Compound, Space group, Method, Formation energy per atom [eV/atom]
InGaAl2N4, P-42m, SevenNet-l3i5 (machine-learned potential), -0.78